First-principles data

## Sc2RhZn(110) (space group Fm-3m), t_film = 11.5 Å
DFT-PBEsol results
surface energy: 1.43 J/m2